A neutral P-site vacancy (site 2 of 7) in monoclinic ordered In0.875Al0.125P0.875As0.125 (Pm, #6) (32-atom supercell) was studied in PBEsol (remark: doubtful), where its total spin moment per cell equals 0.345 Bohr magnetons and its largest single-site spin moment (m_max) equals 0.029 Bohr magnetons. orthorhombic CrIr3 (Pmmn, #59) was studied in r2SCAN, where its E_f equals -0.1 eV per atom. A substitutional Si impurity at the Ga site (11-fold site) in tetragonal TiIrGa5 (P4/mmm, #123) (doped with 5% silicon) was studied in HSE06, where its density of states N(E) averaged over approximately E_F ± 0.4 eV equals 0.336 states/eV per atom. Within LDA, neutral Cu on the In site (4-fold site) in cubic Cu3In7 (Im-3m, #229) (40-atom supercell) is found to have a density of states N(E) averaged over approximately E_F ± 0.4 eV of 0.387 states/eV per atom. The (110) facet of monoclinic Ba3Ga2Si4 (C2/m, #12) (d_slab = 7.9 Å) was studied in SOGGA, where its density of states N(E) averaged over approximately E_F ± 0.2 eV equals 0.451 states/eV per atom. Within SevenNet-l3i5 (machine-learned potential), the (10-10) facet of hexagonal Ti3Co2Cu3 (P-62m, #189) (d_slab = 5.6 Å) is found to have a specific surface energy of 2.3 J m-2. Within HSE06, a neutral Ge-site vacancy in Heusler LiNi2Ge (Fm-3m, #225) (vs. pure elements, 32 atoms/cell) (remark: doubtful: it includes the strain energy of another functional's geometry) is found to have a formation energy of 3.3 eV. triclinic ordered Ta0.5Nb0.5W2 (P-1, #2) was studied in r2SCAN, where its average distance from Nb to its 8 nearest neighbors equals 2.794 Å. Within HSE06, BaAgBiTe3 (P21/m) is found to have a calculated smallest direct gap of 1.340 eV. Neutral H at an interstitial site in monoclinic La2NiZnO6 (C2/m, #12) (40-atom supercell) was studied in DD-r2SCANH (remark: doubtful), where its calculated largest energy gap near the Fermi level equals 1.217 eV. Within HSE06, the (010) facet of monoclinic La2ZnRhO6 (P21/c, #14) (d_slab = 5.7 Å) (remark: doubtful: this k-mesh is coarse for a metal) is found to have an ionisation energy of 6.1 eV. Within HSE06+D3(BJ), trigonal Hf4SnS7Se3 (P3m1, #156) is found to have a calculated largest energy gap near the Fermi level of 1.244 eV and a calculated energy gap between occupied and unoccupied states of 1.244 eV. The (100) facet of orthorhombic Hf3CSb (Cmcm, #63) (d_slab = 3.5 Å) was studied in MACE-MPA-0 (machine-learned potential), where its specific surface energy equals 1.9 J m-2. The (101) facet of tetragonal Sr2Sb2Te (I4/mmm, #139) (d_slab = 12.5 Å) was studied in HISS, where its EA equals 2.4 eV. Within HSE06, a neutral O-site vacancy in orthorhombic ZnInNO (Pmc21, #26) (32-atom supercell) is found to have a calculated largest energy gap near the Fermi level of 1.699 eV and a calculated energy gap between occupied and unoccupied states of 1.699 eV. Within mBJ, a substitutional Ir impurity at the Ni site in hexagonal perovskite BaNiO3 (1 out of 6) is found to have a total spin moment per cell of 1 Bohr magnetons and a largest single-site spin moment (m_max) of 0.836 Bohr magnetons.